First-principles data

We ran LAK on r2SCAN geometries on an O atom (bonded to 1 Ga and 2 Zn at 1.81 to 1.99 Å) in amorphous gallium zinc oxide with an atomic Ga:Zn ratio of 1:5 (quenched sample no. 6, free of defects) (remark: such values missed their lab check; a learned potential made the glass) and found that its quadrupole coupling C_Q of ¹⁷O is 4.95 MHz. When an O atom (bonded to 4 In; 3.49 Å from the defect) at an O vacancy holding one H (charge +1; as H on metal; the missing O was bonded to 3 In and 1 Zn; nearest metals In at 2.1 Å, In at 2.2 Å, In at 2.6 Å, Zn at 3.3 Å and In at 3.4 Å) in amorphous indium zinc oxide with an atomic In:Zn ratio of 5:1 is calculated with r2SCAN (remark: such values missed their lab check; a learned potential made the glass), the quadrupole coupling C_Q of ¹⁷O is 1.71 MHz and the field-gradient asymmetry η is 0.23.